Simulation summary

Au on Si's site with added H near the interface of SiO2 on Si0.75Ge0.25(001) strained to Si (located in Si0.75Ge0.25, interface 1 at a distance of 3.6 Å) was studied in hybrid DFT (HSE06) (remark: one site in one model; this method missed its lab check), where its isotropic Si-29 hyperfine coupling of the atom with the most spin (charge state +1) equals -139.0 MHz.
Within DFT-PBEsol, zincblende ZnO with 4.17% Sn and 4.17% charge-compensating vacancies on the cation sublattice (σ = 0, single SQS configuration, Zn44Sn2O48) (remark: not checked against measurements) is found to have an energy relative to the wurtzite phase of 21.5 meV per formula unit.
Within HSE06 ΔSCF, an O atom (bonded to 2 Si at 1.59 to 1.72 Å with an angle of 149°; 2.3 Å from the defect's centre; 1.4 Å into the amorphous SiO2 from the Si/SiO2 interface at the channel's lower face) at interstitial H (charge -1; 2.5 Å into the amorphous SiO2 from the SiO2/Hf0.5Zr0.5O2 interface nearest the channel's lower face) in a stack of Hf0.5Zr0.5O2 on SiO2/Si(001) (remark: atoms' shifts narrowly missed their lab check; one small model of the interface; atoms move off their sites) is found to have a core-level O 1s binding-energy shift (relative to the mean line inside the amorphous SiO2 on the channel's upper face without the defect) of -1.37 eV.
A Rh_Al center in corundum (alumina) (charge -3, spin 1/2, about C1 symmetry, nucleus: Al with 3 O at 1.78 Å, 2.29 Å from the atom with the most spin) was studied in DD-PBE0 on HSE06 geometries (remark: this charge is never the stable one; the isotropic part lacks core polarization), where its isotropic ²⁷Al hyperfine coupling a equals -63.5 MHz and its axial ²⁷Al hyperfine coupling b (A∥ = a + 2b) equals -1.95 MHz.
a single Ta adatom on Zn(0001) was studied in r2SCAN+rVV10 (remark: this method missed its lab check on metal adatoms), where its adsorption energy from the free atom (negative if bound) equals -3.907 eV.
The reaction HCl(g) → Cl(surface) + 1/2 H2(g) on initially bare Ta(110), after adsorbing 19.6 Cl per nm² (0.92 nm² cell) was studied in rev-vdW-DF2//r2SCAN+rVV10 (remark: r2SCAN+rVV10 missed its lab check; a rebuilt layer, which a real surface needn't reach), where its mean reaction energy (from zero up to this coverage) equals -1.24 eV.
Within hybrid DFT (HSE06), W on Si's site in 3C-SiC (F-43m) (3C polytype, charge 0, spin 1, about Td symmetry, nucleus: Si with 4 C at 1.89 Å, 4.36 Å from the atom with the most spin, mean of 6 alike) (remark: the isotropic part lacks core polarization) is found to have a principal ²⁹Si hyperfine value (smallest in size) of -0.89 MHz, a principal ²⁹Si hyperfine value (middle in size) of -0.89 MHz and a principal ²⁹Si hyperfine value (largest in size) of -1.42 MHz.
wz-ZnO with a cation-site Ca concentration of 50% (no applied stress, one SQS realization with cell contents Zn24Ca24O48, uniformly poled (one domain)) was studied in hybrid DFT (HSE06) (remark: not checked against measurements), where its piezoelectric constant e33 equals 2.41 C/m², its piezoelectric constant e31 equals -0.56 C/m², its piezoelectric constant e15 equals -0.22 C/m² and its piezoelectric constant e31,f of a clamped film equals -2.98 C/m².
A Zn atom (bonded to 4 O; to 5 O without the defect; 3.73 Å from the defect) at interstitial H (charge -1; as H on metal; nearest metals Zn at 1.6 Å, Zn at 1.6 Å, Zn at 2.6 Å, Zn at 2.7 Å and Zn at 2.9 Å) in amorphous In-Zn oxide (In:Zn = 1:5) was studied in DFT (r2SCAN) (remark: not checked against measurements; a learned potential made the glass; the structure isn't a minimum in HSE06; usually not the lowest form at this charge; includes a lasting rearrangement of the glass; without the cell's charged background, about 0.2 eV higher per unit of positive charge; with the core hole its sign may differ), where its initial-state Zn 1s binding-energy shift (relative to its element's mean in the defect-free film) equals -0.29 eV and its initial-state Zn 1s binding-energy shift (relative to the same atom without the defect) equals -0.23 eV.
an added Y atom in a-TiO2 (charge +3, Fermi level at the gap centre, ⟨lowest-energy site⟩ averaged over the simulation cells) was studied in PBEsol on r2SCAN geometries (remark: not checked against measurements; a learned potential made the glass; the glass settled further in some cells), where its solution energy (against bulk Y) equals -8.88 eV and its solution energy (against a free Y atom) equals -13.49 eV.
Within LAK ΔSCF on r2SCAN geometries, a Hf atom (bonded to 6 O at 2.04 to 2.23 Å; 2.1 Å from the defect's centre; 3.2 Å into the monoclinic HfO2(010) from the electrode's outer plane) at an O vacancy (4.4 Å into the monoclinic HfO2(010) from the electrode's outer plane) in a stack of sandwich of m-phase HfO2(010) between molybdenum (110) slabs (oxygen content raised by 5.6 atoms per nm²) (remark: atoms' shifts narrowly missed their lab check; one small model of the interface; the shift's zero is unsure by a few tenths of an eV; the frozen core made Hf's shifts 21% too large in test molecules) is found to have a core-level Hf 4f binding-energy shift (relative to the mean line 3 to 5.5 Å from the metal in the monoclinic HfO2(010) without the defect) of -1.01 eV.
Sn on Se's site in MgZn3Se4 (P-43m) (an ordered alloy) was studied in DFT (r2SCAN) (remark: a lower state may be missing; the spin is unsure), where its unpaired electrons (charge +4) equals 0.0.